Simulation summary

Task: estimate the hybrid DFT (HSE06) result for Mg-site Cu (Cu_Mg) in rock-salt MgO (charge state q = 0, spin S = 1/2) (remark: its small supercell probably lowers the symmetry; from a small supercell, whose images affect the defect strongly).
Answer: nearest-neighbor Cu–O distance 2.02 angstrom, Cu–O stretching force constant for the nearest O atom 3.2 eV/Å², 2nd shortest Cu-O interatomic distance around Cu 2.04 angstrom, bond-stretching force constant between copper and its 2nd closest oxygen atom 2.5 eV/Å², d(Cu–O) for the 3rd–6th nearest O atoms 2.15 angstrom and spring constant for stretching between copper and the 3rd to 6th closest oxygen atoms 1.4 eV/Å²